Computed values

| Compound | Symmetry | System | Functional | Remark | Result |
|---|---|---|---|---|---|
| coulsonite (FeV2O4) | - | substitutional Au on the Fe site (Au_Fe), sublattice concentration 1/4 | DFT (PBEsol) | - | a-axis lattice constant 8.370 Å; average distance from the impurity site to the 4 nearest atoms 2.169 Å; volume change per atom 2.937 % |
| Rb2RuCl5Br | No. 107 | (100) facet, 7.0 Å thick layer | SevenNet-0 (machine-learned potential) | - | E_surf 0.07 J/m² |
| Li4Cd4TiAg | No. 83 | - | LDA (VWN) | - | DOS within ~0.4 eV of EF 0.579 states/eV per atom |
| Fr2AgAuCl6 | I4/mmm | neutral Ag interstitial, 30-atom cell | DFT (r2SCAN) | doubtful | net μ_spin per cell 1 μB; largest single-site spin moment (m_max) 0.297 μB |
| Ir3Co4 | No. 139 | (101) facet, 7.9 Å thick layer | DFT (PBEsol) | - | electron work function 4.78 eV |
| ordered Cd0.8Zn0.2Se0.2Te0.8 | No. 8 | (010) facet, 4.5 Å thick layer | MS0 | - | EA 3.32 eV |
| YMnGe | P4/nmm | (100) surface, 11.8 Å film | hybrid DFT (HSE06) | doubtful: it includes the strain energy of another functional's geometry | E_surf 1.58 J/m² |
| MgHf2C | No. 166 | - | SevenNet-0 (machine-learned potential) | - | lowest zone-centre optic mode frequency (negative when imaginary) 83.99 cm^-1 |
| Ta3MoGa2C2 | P3m1 | (11-20) surface, 6.2 Å film | HISS+SOC | - | DOS within ~0.2 eV of EF 0.332 states/eV per atom |
| Sr2Ir | No. 225 | (110) facet, 12.6 Å thick layer | DFT (PBEsol) | - | DOS within ~0.2 eV of EF 0.923 states/eV per atom |
| LiLa2AuO2Te2 | No. 115 | substitutional S on the O site (S_O) (site 2 of 2), sublattice concentration 1/8 | N12 | - | energy of substitution 3.77 eV |
| Hf2Co3NiSi4 | No. 115 | - | PBEsol+DMFT | - | maximum long-time d-shell magnetic moment in the paramagnetic phase 0.327 μB; largest equal-time local magnetic moment of any d shell 1.361 μB |
| TiNiCu2 | - | (001)-cut slab, ~10 Å slab cut parallel to the {001} planes of the tetragonal parent structure | vdW-DF-cx | - | DOS within ~0.2 eV of EF 0.692 states/eV per atom |
| Sn2HgSeTe2 | No. 5 | - | PET-OMat-S (machine-learned potential) | - | mean atomic volume 30.2 A^3/atom |
| MgSc4Ag5 | No. 123 | neutral missing Ag atom (v_Ag) (site 2 of 3), vs. pure elements, 40 atoms/cell | MACE-MPA-0 (machine-learned potential) | - | E_form 1.20 eV |
| Sc4RuCu2Zn | No. 166 | neutral missing Sc atom (v_Sc) (next to 4 Cu, 3 Ru, 6 Sc and 1 Zn), calculated in a cell of 32 atoms | DFT (PBEsol) | - | DOS within ~0.4 eV of EF 0.678 states/eV per atom |